Crystal & Case & Method & Remark & Ordinary weak-field Hall coefficient at 295 K (negative if electron-like) (field along a) [×10⁻¹⁰ m³/C] & Ordinary weak-field Hall coefficient at 295 K (negative if electron-like) (field along c) [×10⁻¹⁰ m³/C] & Ordinary weak-field Hall coefficient at 295 K (negative if electron-like) (averaged over directions) [×10⁻¹⁰ m³/C] \\
\hline
Ni3Sn-type La3Al & structure optimized with r2SCAN & HSE06 + Boltzmann transport with a constant mean free path & the same calculation in r2SCAN missed its lab check; a component's sign depends on the scattering that is assumed & -0.331 & -2.92 & -1.19 \\